First-principles data

Q: What does ωB97M-V/SMD//B3LYP-D4 give for the first intermediate in the aqueous cleavage of the Ti-O bond of Ti(OH)3-OTi(OH)3 (a cluster model of TiO2) by acetic acid (3 further explicit waters, etchant at 1 mol/L, a path on which the metal first binds the new group; at this point: with the bond whole and a new group other than water on the metal)?
A: The Ti-O Wiberg bond order (bond to the leaving group) is 1.01, the intrinsic atomic orbital charge on the central Ti is 1.47 e and the intrinsic atomic orbital charge on the leaving O is -0.70 e.

Task: estimate the ωB97M-V/SMD//B3LYP-D4 result for the intermediate in the aqueous cleavage of the Ti-O bond of Ti(OH)3-OTi(OH)3 (a cluster model of TiO2) by F⁻ (no further explicit waters, etchant at 1 mol/L, a path on which the metal first binds the new group; at this point: with the bond whole and a new group other than water on the metal).
Answer: Ti-O Wiberg bond order (bond to the leaving group) 0.74, intrinsic atomic orbital charge on the central Ti 1.46 e, intrinsic atomic orbital charge on the leaving O -0.79 e and Ti-F Wiberg bond order (new bond) 0.66

Task: estimate the ωB97M-V/SMD//B3LYP-D4 result for TS2 (aqueous Ti–O cleavage by HF₂⁻, Ti(OH)₃-OTi(OH)₃ cluster model of TiO₂) (3 further explicit waters, etchant at 1 mol/L, a path on which the metal first binds the new group; at this point: Ti-F forms).
Answer: Ti-O Wiberg bond order (bond to the leaving group) 0.59, intrinsic atomic orbital charge on the central Ti 1.40 e and Ti-F Wiberg bond order (forming bond) 0.15

Task: estimate the ωB97M-V/SMD//B3LYP-D4 result for aqueous Ti(OSiH3)2(OH)-OSiH3 (before any attack on the bond shown by the dash).
Answer: Ti-O Wiberg bond order (bond to the leaving group) 0.95, intrinsic atomic orbital charge on the central Ti 1.52 e, intrinsic atomic orbital charge on the leaving O -0.88 e, HOMO energy -10.796 eV and LUMO energy (may be a diffuse state) 0.553 eV